* TiAlN2 in I4_1/amd, #141, Pd diffusing by the vacancy mechanism, ordered alloy, substitutional on the N site, paired with a N vacancy: optB86b-vdW on r²SCAN geometries (remark: not checked against measurements; activation energies built on it missed their lab check) migration barrier (within the (001) plane) 3.52 eV, upper bound on the migration barrier (in all three dimensions) 3.80 eV, top of the highest hop in which the guest moves (above the lowest guest-vacancy pair) 1.42 eV
* Hf in P63/mmc, Re migration by the vacancy mechanism, on Hf's site, paired with a vacancy of Hf: r²SCAN (remark: not checked against measurements) migration barrier (within the (001) plane) 1.03 eV, upper bound on the migration barrier (in all three dimensions) 1.19 eV, top of the highest hop in which the guest moves (above the lowest guest-vacancy pair) 1.03 eV, solute-vacancy binding energy (positive if they attract) 0.22 eV
* HfSiO4 in I41/amd, Co migration by the interstitial mechanism, path: the lowest for long-range travel along one line, charge 0: r²SCAN (remark: not checked against measurements) migration barrier 0.53 eV
* molybdenum monocarbide (MoC) in P-6m2, #187, Au diffusing interstitially: PBEsol on r²SCAN geometries (remark: not checked against measurements) migration barrier (within the (001) plane) 2.49 eV, upper bound on the migration barrier (in all three dimensions) 3.84 eV, solution energy at the highest saddle (against bulk Au) 13.64 eV, energy of the true interstitial above the lowest form, where it takes a host atom's site 2.07 eV, migration barrier as a true interstitial, never resting on a host atom's site 4.26 eV
* molybdenum disilicide (MoSi2) in I4/mmm, #139, Mg diffusing interstitially: PBEsol on r²SCAN geometries (remark: not checked against measurements) migration barrier (within the (001) plane) 1.95 eV, upper bound on the migration barrier (in all three dimensions) 3.67 eV
* diffusion of the pair of substitutional C and a vacancy on Si sites along the Σ5 (310)[001] symmetric tilt grain boundary in fluorite CoSi2: RPBE (remark: not checked against measurements; a path might leave an antisite behind; not relaxed in its magnetic state; a lower path may exist) migration barrier (along [001]) 2.08 eV, migration barrier in the easiest direction minus the bulk's 0.77 eV, migration barrier in the easiest direction minus the bulk's, plus the segregation energy -1.67 eV
* diffusion of the pair of substitutional Zn and a vacancy on Ru sites along the Σ5 (310)[001] symmetric tilt grain boundary in CsCl-type RuAl: PBEsol (remark: not checked against measurements) migration barrier (along [001]) 1.69 eV
* diffusion of the interstitial O along the coincidence interface of NiAl(110) with Ta-terminated WC-type TaN(0001), commensurate 13:20 interface supercell, rotated 16.1°, TaN strained 1.5%/-0.6%: PBEsol (remark: the same calculation in r2SCAN missed its lab check; an idealized interface) migration barrier (along [001]) 1.90 eV, migration barrier (along [1-10]) 1.90 eV, migration barrier in the easiest direction minus the bulk's 1.75 eV, migration barrier in the easiest direction minus the bulk's, plus the segregation energy -0.73 eV
* cubic yttrium(III) oxide in Ia-3, #206, diffusion of Y-site Fe via Y vacancies, path: the lowest for long-range travel, charge -3: HSE06 (remark: not checked against measurements) migration barrier 2.34 eV
* niobium disilicide (NbSi2) in P6_222, #180, La diffusing by the vacancy mechanism, substituting for Si, as a complex with a vacant Si site: r²SCAN (remark: not checked against measurements; activation energies built on it missed their lab check) migration barrier (along [001]) 2.49 eV, upper bound on the migration barrier (in all three dimensions) 3.07 eV, top of the highest hop in which the guest moves (above the lowest guest-vacancy pair) 2.49 eV
* diffusion of the interstitial O in bulk C54 TiSi2: RPBE (remark: the same calculation in r2SCAN missed its lab check) migration barrier 0.35 eV
* cubic calcium fluoride, Al diffusing interstitially, path: the lowest for long-range travel, charge +1: r²SCAN (remark: not checked against measurements) migration barrier 1.23 eV
* wurtzite beryllia in P6_3mc, #186, Sb diffusing interstitially, path: the lowest for long-range travel within one plane, charge -1: PBEsol (remark: not checked against measurements) migration barrier 1.23 eV
* tantalum diboride (TaB2) in P6/mmm, #191, Sb diffusing by the vacancy mechanism, substituting for Ta, as a complex with a vacant Ta site: RPBE on r²SCAN geometries (remark: not checked against measurements; activation energies built on it missed their lab check) migration barrier (within the (001) plane) 5.35 eV, upper bound on the migration barrier (in all three dimensions) 7.23 eV, top of the highest hop in which the guest moves (above the lowest guest-vacancy pair) 1.95 eV
* cubic boron arsenide in F-43m, #216, Ar diffusing interstitially, path: the lowest for long-range travel, charge 0: PBEsol (remark: not checked against measurements) migration barrier 1.77 eV, migration volume (positive if pressure raises the barrier) 4.4 Å³, slope of the migration barrier with tensile biaxial strain in the (001) plane (minimum over orientations) -77 meV/%, slope of the migration barrier with tensile biaxial strain in the (001) plane (maximum over orientations) -17 meV/%, slope of the migration barrier with tensile strain under uniaxial stress along [110] (minimum over orientations) -116 meV/%, slope of the migration barrier with tensile strain under uniaxial stress along [110] (maximum over orientations) 42 meV/%
* OsAl in Pm-3m, #221, Na diffusing by the vacancy mechanism, substituting for Al, as a complex with a vacant Al site: PBEsol on r²SCAN geometries (remark: not checked against measurements; a lower, disordered structure isn't counted; activation energies built on it missed their lab check) migration barrier (in all three dimensions) 3.51 eV, top of the highest hop in which the guest moves (above the lowest guest-vacancy pair) 3.51 eV
* TiSi in Pnma, Ni migration by the vacancy mechanism, on Si's site, paired with a vacancy of Si, axes b < c < a: optB86b-vdW on r²SCAN geometries (remark: not checked against measurements; an upper bound; activation energies built on it missed their lab check) migration barrier (along [010]) 2.67 eV, upper bound on the migration barrier (in all three dimensions) 2.75 eV, top of the highest hop in which the guest moves (above the lowest guest-vacancy pair) 1.14 eV
* diffusion of the pair of substitutional Ti and a vacancy on Al sites along the Σ5 (310)[001] symmetric tilt grain boundary in L12 Al3Sc: PBEsol (remark: not checked against measurements) migration barrier (along [001]) 1.76 eV, migration barrier (along [1-30]) 3.27 eV
* diffusion of the interstitial C along the coincidence interface of RuAl(110) with N-terminated TiN(111), commensurate 13:21 interface supercell, rotated 11.3°, TiN strained 1.7%/-1.2%: RPBE (remark: the same calculation in r2SCAN missed its lab check; an idealized interface) migration barrier (along [001]) 1.78 eV, migration barrier (along [1-10]) 1.78 eV, migration barrier in the easiest direction minus the bulk's 0.23 eV, migration barrier in the easiest direction minus the bulk's, plus the segregation energy -0.06 eV
* WC in P-6m2, Pt migration by the vacancy mechanism, on W's site, paired with a vacancy of W: PBEsol on r²SCAN geometries (remark: not checked against measurements; activation energies built on it missed their lab check) migration barrier (within the (001) plane) 4.20 eV, upper bound on the migration barrier (in all three dimensions) 4.54 eV, top of the highest hop in which the guest moves (above the lowest guest-vacancy pair) 3.73 eV
* diffusion of the pair of substitutional Cl and a vacancy on Al sites along the coincidence interface of Al3Sc(111) with Ta-terminated WC-type TaN(0001), commensurate 1:4 interface supercell, rotated 0°, TaN strained -1.6%/-1.6%: PBEsol (remark: the same calculation in r2SCAN missed its lab check; an idealized interface) migration barrier (along [10-1]) 1.47 eV, migration barrier (along [-12-1]) 1.47 eV, migration barrier in the easiest direction minus the bulk's -0.04 eV, migration barrier in the easiest direction minus the bulk's, plus the segregation energy 0.05 eV
* zirconium orthosilicate (ZrSiO4) in I4_1/amd, #141, Ga diffusing interstitially, path: the lowest for long-range travel along one line, charge +3: r²SCAN (remark: not checked against measurements) migration barrier 0.29 eV, migration volume (positive if pressure raises the barrier) 1.8 Å³, slope of the migration barrier with tensile biaxial strain in the (001) plane -55 meV/%, slope of the migration barrier with tensile strain under uniaxial stress along [100] -26 meV/%
* tantalum disilicide (TaSi2) in P6_222, #180, Bi diffusing by the vacancy mechanism, substituting for Si, as a complex with a vacant Si site: optB86b-vdW on r²SCAN geometries (remark: not checked against measurements; activation energies built on it missed their lab check) migration barrier (along [001]) 1.42 eV, upper bound on the migration barrier (in all three dimensions) 1.42 eV, top of the highest hop in which the guest moves (above the lowest guest-vacancy pair) 0.52 eV
* 3C-SiC in F-43m, K migration by the interstitial mechanism, path: the lowest for long-range travel, charge +1: PBEsol (remark: a change of spin could lower the barrier; not checked against measurements) migration barrier 1.39 eV, migration volume (positive if pressure raises the barrier) 3.1 Å³, slope of the migration barrier with tensile biaxial strain in the (001) plane (minimum over orientations) -67 meV/%, slope of the migration barrier with tensile biaxial strain in the (001) plane (maximum over orientations) -34 meV/%, slope of the migration barrier with tensile strain under uniaxial stress along [110] (minimum over orientations) -97 meV/%, slope of the migration barrier with tensile strain under uniaxial stress along [110] (maximum over orientations) 61 meV/%